Calculated properties

compound & symmetry & case & functional & remark & result \\
\hline
bare RuO$_2$(110) surface & - & ordered monolayer of the phosphonic acid C12H27O3P (R-PO(OH)2 → RPO3H* + H*, R = dodecyl, H* on a surface anion), 2-molecule cell, 5.1 molecules/nm² & optB88-vdW on rev-vdW-DF2 geometries & this kind of calculation missed its lab check; r2SCAN+rVV10's magnetism here may be an artefact; such changes were mostly too negative; noisy by about 0.05 eV; not every molecule is bonded to the surface; protons moved, so the layer isn't quite the equation's product; without spin, though the layer may be magnetic & work function shift relative to the uncoated surface -0.68 eV \\
amorphous AlN & - & reaction Al-N + CH3OH → Al-OCH3 + H-N of one molecule with one Al-N bond, at one 1.92 Å bond picked as typical, with the attacked Al bonded to 4 N, and the leaving N to 4 Al at angles of 102°, 106° and 124° to the bond & r2SCAN on r2SCAN+rVV10 geometries & the same calculation in r2SCAN+rVV10 missed its lab check on reaction energies; a learned potential made the glass; other bonds change too; the search is unsure in glasses with a metal; the molecule falls apart with no barrier; the attacked bond doesn't fully break & ΔE$_{rxn}$ (vs. free molecule + empty glass, negative = favourable) 5.02 eV \\
AlN, layered hexagonal, buckling suppressed by constraint, cation-site dopants Sr (4.17%) and Ge (4.17%) & - & stress-free, Al$_{44}$Sr$_2$Ge$_2$N$_{48}$ SQS supercell, one configuration & DFT (r2SCAN) & not checked against measurements & relative energy with respect to the wurtzite phase 291.0 meV per formula unit \\
zincblende GeSi & - & Ta$_{\mathrm{Si}}$ & r2SCAN with HSE06 band edges & spin-orbit coupling matters here, and is left out; less sure for a partly filled d or f shell & (0/-1) charge transition level above the VBM 0.67 eV; (0/-1) charge transition level below the CBM 0.43 eV \\
N_O substitutional defect near the Al$_2$O$_3$/Al$_{0.25}$Ga$_{0.75}$N(0001) interface & - & depth 1.0 Å in the amorphous Al$_2$O$_3$ from interface 1 (Ga-polar (0001) Al$_{0.25}$Ga$_{0.75}$N/a-Al$_2$O$_3$), site with 2 Al and 1 Ga neighbours & hybrid DFT (HSE06) & one site in one model; one charge is only metastable; the glass itself may hold the carrier; the defect moves or rebonds away from this site; includes a wider rearrangement of the stack; not converged with the cell's size; this method missed its lab check & defect transition level (+5/+4) above E$_V$ of Al$_{0.25}$Ga$_{0.75}$N -0.09 eV; thermodynamic transition level (+5/+4), energy below the conduction band edge of Al$_{0.25}$Ga$_{0.75}$N 3.81 eV; (+5/+4) charge transition level above the VBM of amorphous Al$_2$O$_3$ 0.22 eV; energy from the +5/+4 transition level up to the amorphous Al$_2$O$_3$ CBM 5.22 eV \\
hydroxylated monoclinic HfO$_2$($\bar{1}$11) slab carrying 2.3 bridging and 2.3 terminal OH groups per square nanometer & - & band of the skeletal bend at Hf bonded to five O (mixed with the Hf-O stretch of O bonded to C and two Hf; 2 modes per cell) at the reacting site after the step O-H* + Hf(OMe)4 → O-Hf(OMe)3* + MeOH, supercell cross-section 1.3 nm² & r2SCAN+rVV10 & such values missed their lab check in r2SCAN+rVV10; the product may have lower forms; less sure, as it couples to atoms that were held & harmonic frequency ω of the band's lowest-frequency mode 326 1/cm; ν̃_harm of the band's highest-wavenumber component 345 1/cm; band position in the harmonic approximation with the electric vector perpendicular to the surface 334 1/cm \\
the reaction Ir(MeCp)(chd)* → Ir(cyclo[C(CH2)CHCHCHCH])(chd)* + H* on Ir(211) precovered with 7.7 O per nm² & - & 1.82 nm² cell, chd: 1,3-cyclohexadiene & harmonic transition-state theory on rev-vdW-DF2 & this method missed its lab check on clean surfaces' barriers; an adsorbate's ring lies on the surface, and has nearly left its metal; an adsorbed state may be short-lived; may be too fast, as any rise to the separated fragments isn't counted & 200 °C forward rate constant, log10(k/s⁻¹) 1.4; 300 °C forward rate constant, log10(k/s⁻¹) 3.3; 400 °C forward rate constant, log10(k/s⁻¹) 4.7 \\
hydroxylated rutile SnO$_2$(110) with 4.7 terminal and 4.7 bridging OH groups per nm² & - & reaction OH* + H2S → SH* + H2O (surface group's replacement), periodic surface cell, 1.29 nm² & r2SCAN+rVV10 & sensitive to the slab's thickness & q$_B$(reacting Sn, TS) 2.48 e; q$_B$(reacting O, TS) -1.28 e; q$_B$(reacting S, TS) -0.53 e; q$_B$(reacting H, TS) 0.59 e \\
one Si atom on free-standing graphene with a single C vacancy whose 3 rim atoms are replaced by N & - & - & HSE06-D3(BJ) on r2SCAN+rVV10 geometries & barely checked against measurements & energy required to remove the atom from its most stable site to the free-atom state 6.74 eV; lowest-energy-site energy relative to adsorption on the pristine layer -6.21 eV \\
HCOOH* dissociation to HCOO* and H* on the Ru(10$\bar{1}$5) surface at a Cp precoverage of 1.8 nm⁻² & - & cell cross-section 1.69 nm^2 & r2SCAN+rVV10//rev-vdW-DF2 & not checked against measurements & energy of reaction with all species adsorbed separately -1.65 eV \\
hydroxylated wurtzite ZnO(0001) (5.6 bridging OH/nm²) & - & surface O atom (bonded to H and Zn, and to Ti of the adsorbate; 0.7 Å above the adsorbate-free surface's top heavy atom) beside the adsorbed product of the step O-H* + Ti(OiPr)4 → O-Ti(OiPr)3* + iPrOH, surface coverage 0.92 nm⁻² & HSE06 ΔSCF on r2SCAN+rVV10 geometries & its lab check passed, but had no case like this; the slab has an unscreened polarization field; the slab's own field lowers the top's lines by roughly 0.2 eV against the substrate's; the product may have lower forms & O 1s core-level binding energy (CLBE, from the surface's pre-adsorption vacuum level, aligned to one measured peak) 533.95 eV; O 1s core-level shift with respect to the substrate line 0.84 eV \\
α-Al$_2$O$_3$ & - & Ga$_{\mathrm{Al}}$–C$_{\mathrm{O}}$, charge +2, atom: C with 2 O at 1.52 to 1.56 Å, 1 Ga at 1.98 Å and 2 Al at 2.05 to 2.13 Å, part of the defect & r2SCAN ΔSCF & such values missed their lab check & initial-state C 1s binding-energy shift with respect to the C_Al defect with charge +1 -4.24 eV \\
aqueous conversion of [Zr(C5H8NO4)(OH)3(H2O)] (distorted octahedral, singlet, ligand bound by 2 carboxyl O, protonated at amine N) to [Zr(C5H7NO4)(OH)2(H2O)2] (pentagonal bipyramidal, singlet, ligand bound by 1 amine N and 2 carboxyl O) & - & balanced by liquid water; ligand, in any protonation state: L-glutamate & PBE0-D3(BJ)/SMD//B3LYP-D4 with no outer waters & not checked against measurements & standard ΔG at 25 °C 10.1 kJ mol⁻¹ \\
amorphous In-Ga oxide (In:Ga = 1:5) & - & Ga atom (neighbours O at 1.82, 1.82, 1.87 and 1.87 Å; nearest metal Ga at 2.88 Å; 3.35 Å from the defect) at interstitial H (charge +1; as a hydroxyl; nearest metals Ga at 2.5 Å, Ga at 2.6 Å, In at 2.7 Å, Ga at 3.2 Å and Ga at 3.4 Å) & LAK ΔSCF on r2SCAN geometries & not checked against measurements; a learned potential made the glass; includes a lasting rearrangement of the glass; without the cell's charged background, about 0.2 eV higher per unit of positive charge & core-electron binding energy shift ΔCEBE of Ga 2p from the Ga mean in the defect-free film 0.21 eV \\
monolayer of MoS2, then modified (S replaced by 2 O: 11.5 per nm²) & - & recoil ejection of MoO4 from the surface, MoO$_4$ incl. shared ligands, outward surface-normal kick, 2 Mo-O, 3 O-Mo surface bonds, Mo 1.85 Å below the top atom, 1.40 nm² cell, 0 K & PBEsol on r2SCAN geometries & not checked against measurements & neutral MoO$_4$ removal energy at frozen geometry 16.28 eV \\
Bi_6/TaC(100) (clean surface) & - & lowest-energy geometry found, no chemical reaction with the support & DFT-PBEsol & the same calculation in r2SCAN+rVV10 missed its lab check & energy gain per atom on clustering of isolated adatoms (positive if clustering is favorable) -0.15 eV; detachment energy of one atom to an isolated adatom -0.22 eV; per-atom atomisation energy of the adsorbed cluster into gas-phase atoms, leaving the clean slab 3.07 eV; E_4 + E_2 − E$_N$ (adsorbed clusters, N the total number of atoms) 0.20 eV; E_3 + E_3 − E$_N$ (adsorbed clusters, N the total number of atoms) 0.65 eV \\
the aqueous cleavage of the Zr-N bond of Zr(OH)3-NHZr(OH)3 (a cluster model of the oxidised surface of a nitride of Zr) by H3PO4 & - & 3 further explicit waters, etchant at 1 mol/L, a path on which the metal first binds the new group & ωB97M-V/SMD//B3LYP-D4 & this method missed its lab check; the metal has fewer neighbors than in many solids, so may react far more easily than its film; the metal may hold too few waters; ωB97M-V's barriers on metals are below measured ones; forms with a further bridge, which can be much lower, were left out & overall free-energy barrier ΔG‡ (25 °C, largest climb from the reactants or any earlier minimum, even an off-pathway one) 63.0 kJ mol⁻¹ \\
P adatom on Ag(100) & - & - & transition-state theory on PBEsol with r2SCAN+rVV10's prefactor & the same calculation in r2SCAN+rVV10 missed its lab check on barriers & adatom hop rate per path along the easy diffusion direction at 25 °C 1.8e-06 s⁻¹; adatom hop rate per path along the easy diffusion direction at 100 °C 0.0091 s⁻¹; adatom hop rate per path along the easy diffusion direction at 250 °C 150 s⁻¹; adatom hop rate per path along the easy diffusion direction at 400 °C 33000 s⁻¹ \\
Si2CN4 & Aea2 & Sb on C's site & hybrid DFT (HSE06) & the carriers may be the host's own; a charge may not be stable; the host's gap may be too narrow; this method missed its lab check & (+1/0) charge transition level above the VBM 0.69 eV; (+1/0) charge transition level below the CBM 5.10 eV \\
orthorhombic TiSi$_2$ & Cmcm, No. 63 & sulfur trapped by the silicon vacancy, energetically preferred Si site, 8 Si and 4 Ti in the coordination shell of S & DFT (r2SCAN) & - & minimum S-Si distance 2.59 Å; minimum S-Ti distance 2.60 Å; distance from S to the nearest ideal Si lattice site (vacant) 0.01 Å \\
tetragonal NbAl$_3$ & I4/mmm, No. 139 & sulfur trapped by the aluminum vacancy, energetically preferred site on the Al sublattice & DFT (r2SCAN) & not checked against measurements & log10 of the vacancy-to-host-atom ratio at which half of the sulfur is trapped at 100 °C -61.5; log10 of the vacancy-to-host-atom ratio at which half of the sulfur is trapped at 400 °C -34.6; log10 of the vacancy-to-host-atom ratio at which half of the sulfur is trapped at 800 °C -22.1 \\
tetragonal GeO$_2$ & - & V$_{\mathrm{O}}$–Si$_{\mathrm{Ge}}$, charge +1, spin 1/2, about C2v symmetry, nucleus: Ge with 6 O at 1.87 to 1.91 Å, 3.42 Å from the atom with the most spin, mean of 4 alike & hybrid DFT (HSE06) & this charge is never the stable one & germanium-73 quadrupole coupling constant (QCC) 17.5 MHz; η$_Q$ 0.55; local spin population from Voronoi analysis 0.004 electrons; N$_s$↑ − N$_s$↓ in the atom's PAW sphere 0.003 electrons; N$_p$↑ − N$_p$↓ in the atom's PAW sphere 0.002 electrons; N$_d$↑ − N$_d$↓ in the atom's PAW sphere 0.001 electrons \\
the aqueous cleavage of the Ge-Si bond of GeH2(SiH3)-SiH3 (a cluster model of SiGe) by F⁻ & - & no further explicit waters, etchant at 1 mol/L, direct path with no adduct & r2SCAN-D4/SMD//B3LYP-D4 & this method missed its lab check; rough, as its top isn't a saddle; with so few waters the barrier may be far off; ωB97M-V's barriers for Ge and SiGe are far above those from measured etch rates & Δ‡G at 25 °C (greatest increase from the reactants or any preceding local minimum) 96.5 kJ mol⁻¹; log10 of the per-bond transition state theory rate in s⁻¹ at 25 °C in 1 M etchant -4.1 \\
amorphous SiO$_2$ with 4.1 OH/nm² & - & band of the rock of CH2 bonded to C and N (mixed with the rock of CH2 bonded to two C; bend of OH bonded to Si; the higher in wavenumber of 2 such; one mode per cell) at the reacting site after the step O-H* + SiMe3(NC4H8) → O-SiMe2(NC4H8)* + CH4, supercell cross-section 1.5 nm² & r2SCAN+rVV10 & such values missed their lab check in r2SCAN+rVV10; one small patch, and a learned potential made the glass; the product may have lower forms & harmonic vibrational frequency 1148 1/cm \\